Calculated properties

Formula; Space group; Case; Functional; Mean transverse strain ε_trans [%]
ordered Cd0.75Zn0.25S0.75Te0.25; P3m1, trigonal; +2% uniaxial strain along [11-20]; r2SCAN; -0.681